crystal	symmetry	method	ΔEf [eV/atom]
Pb2Rb2STe2	C2/m	MACE-MPA-0 (machine-learned potential)	-0.71
ZrCaSb	P4/nmm	PET-OMAD-S (machine-learned potential)	-0.83